the 180° domain wall on (10-10) in R3c LiTaO3, the X wall, at -3% biaxial strain across the polar axis | HSE06 on r2SCAN+rVV10 geometries (remark: not checked against measurements; the cell's two walls differ) | Peierls barrier of the domain wall per unit area 22.6 mJ/m²
the 180° domain wall on (010) in polar orthorhombic (Pca21) Zr0.75Hf0.25O2, with the tetragonal pattern kept and the polar layers in register, cations ordered with one Hf in each 12-atom cell | LDA on r2SCAN+rVV10 geometries (remark: not checked against measurements; may be far too low, as this method favours a form midway through the step) | E$_m$ of the whole wall for one step, with O retained in its cation tetrahedron 19.1 mJ/m²